{"compound": "AuAlS₂", "space_group": "P4₂/m", "method": "DFT (LDA)", "remark": "doubtful: it relaxed to a cell whose proportions differ from the given one's by over 8%", "elastic modulus C13 [GPa]": 13.39, "elastic modulus C33 [GPa]": 88.53, "elastic modulus C44 [GPa]": 7.28, "Poisson's ratio (Voigt–Reuss–Hill average)": 0.320, "polycrystalline longitudinal sound velocity [km/s]": 2.808, "v_t (polycrystal) [km/s]": 1.445}